DFT results

compound & symmetry & method & result \\
\hline
V2O3F & Amm2 & r2SCAN+U & hole mass parallel to the c-axis 1.8 m₀; hole effective mass along b 2.0 m₀; effective hole mass parallel to a 20 m₀ \\
Cs2Mg(SeO3)2 & R-3m & DFT (r2SCAN) & hole eff. mass (ab plane) 10 m₀; hole mass parallel to the c-axis 6.5 m₀ \\
Sr2SiS4 & Ama2 & r2SCAN+rVV10 & effective hole mass parallel to a 1.5 m₀; hole effective mass along b 1.6 m₀; hole mass parallel to the c-axis 2.3 m₀ \\
Li3BP2O8 & P-1 & DFT (r2SCAN) & hole effective mass at 10° from the normal to the ac plane 6.5 m₀; hole eff. mass (13° from [101]) 7.4 m₀; hole eff. mass (14° from [10−1]) 20 m₀ \\
Rb$_{3}$NpP$_{2}$O$_{8}$ & C2/m & DFT (r2SCAN) & hole effective mass along b 3.9 m₀ \\
Cs$_{3}$Al$_{2}$P$_{3}$ (cesium aluminum phosphide) & P2$_{1}$/m & r2SCAN+rVV10 & hole effective mass along b 0.98 m₀; valence-band hole effective mass at an angle of 3° to c 1.2 m₀; effective mass of holes at 3° to the bc-plane normal 13 m₀ \\
C$_{5}$H$_{10}$N$_{3}$O$_{4}$P & P-1 & r2SCAN+rVV10 & hole effective mass along b 4.5 m₀ \\
Ba5Re3O15Cl & P63cm & DFT (r2SCAN) & hole eff. mass (ab plane) 18 m₀; hole mass parallel to the c-axis 12 m₀ \\
SrCa6O(PO4)4 & R-3m & DFT (r2SCAN) & hole eff. mass (ab plane) 9.8 m₀ \\
Cu$_{2}$F$_{5}$ (copper fluoride) & C2/c & DFT (r2SCAN) & effective mass of holes at 6° to the a-axis 1.1 m₀; hole effective mass along b 12 m₀; hole eff. mass (6° from ab-plane normal) 17 m₀ \\
LiPbNpBr$_{6}$ (lithium lead neptunium bromide) & P-31c & r2SCAN+rVV10 & hole eff. mass (ab plane) 27 m₀; hole mass parallel to the c-axis 26 m₀ \\
TlZnAlF$_{6}$ (thallium zinc aluminum fluoride) & Imma & DFT (r2SCAN) & hole effective mass along b 1.6 m₀; hole mass parallel to the c-axis 10 m₀; effective hole mass parallel to a 11 m₀ \\
Th$_{2}$BO$_{8}$P & P2$_{1}$/c & DFT (r2SCAN) & hole mass parallel to the c-axis 4.3 m₀; hole effective mass along b 6.6 m₀; hole effective mass perpendicular to the bc plane 50 m₀ \\
C$_{22}$H$_{16}$Cl$_{4}$CuS$_{18}$ & P-1 & r2SCAN+rVV10 & hole eff. mass (14° from [1−10]) 7.2 m₀; hole eff. mass (14° from ab-plane normal) 18 m₀ \\
RbLiBe$_{2}$Br$_{6}$ (rubidium lithium beryllium bromide) & R-3 & r2SCAN+rVV10 & hole eff. mass (ab plane) 7.0 m₀; hole mass parallel to the c-axis 18 m₀ \\
francisite-type ClCu₃ErO₈Se₂ & - & DFT (r2SCAN) & hole effective mass along b 1.0 m₀; effective hole mass parallel to a 2.6 m₀; hole mass parallel to the c-axis 12 m₀ \\
HfSnO$_{4}$ (hafnium tin oxide) & I4$_{1}$/a & DFT (r2SCAN) & hole eff. mass (ab plane) 4.8 m₀; hole mass parallel to the c-axis 2.3 m₀ \\
Cr$_{2}$Na$_{2}$AsSe$_{6}$ & C2/m & DFT (r2SCAN) & hole effective mass along b 0.61 m₀; effective mass of holes at 2° to the a-axis 0.81 m₀; hole eff. mass (2° from ab-plane normal) 16 m₀ \\
AgBa$_{2}$SbO$_{6}$ & I4/m & DFT (r2SCAN) & hole eff. mass (ab plane) 3.7 m₀; hole mass parallel to the c-axis 3.1 m₀ \\
NaLaCl$_{4}$ (sodium lanthanum chloride) & C2/c & r2SCAN+rVV10 & hole effective mass along b 1.2 m₀; effective mass of holes at 7° to the bc-plane normal 4.0 m₀; valence-band hole effective mass at an angle of 7° to c 6.9 m₀ \\
LiAgPd$_{2}$F$_{6}$ (lithium silver palladium fluoride) & R3 & DFT (r2SCAN) & hole eff. mass (ab plane) 15 m₀; hole mass parallel to the c-axis 22 m₀ \\
C$_{13}$H$_{14}$Cl$_{2}$N$_{4}$OZn & P2/c & r2SCAN+rVV10 & effective mass of holes at 15° to the bc-plane normal 7.5 m₀; hole effective mass along b 17 m₀; valence-band hole effective mass at an angle of 15° to c 25 m₀ \\
NH$_{4}$AgMoSe$_{4}$ & P1 & r2SCAN+rVV10 & hole eff. mass (8° from [110]) 0.52 m₀; hole eff. mass (3° from [1−10]) 2.1 m₀; hole eff. mass (6° from ab-plane normal) 3.1 m₀ \\
FeAsP & Pmn2$_{1}$ & DFT (r2SCAN) & hole mass parallel to the c-axis 1.3 m₀; hole effective mass along b 1.3 m₀; effective hole mass parallel to a 2.1 m₀ \\